Simulation summary

1. ordered In0.125Al0.875N (Cm), rhenium at the aluminum position (Re_Al), ordered alloy, Wyckoff position 4b, coordinated by 4 N at an average distance of 1.90 Å: DD-RSH-CAM shortest Re–N bond length, q = +4 1.79 Å, off-centre displacement of the Re atom at charge +4 0.04 Å, shortest Re–N bond length, q = +3 1.84 Å, off-centre displacement of the Re atom at charge +3 0.06 Å, shortest Re–N bond length, q = +2 1.92 Å, off-centre displacement of the Re atom at charge +2 0.10 Å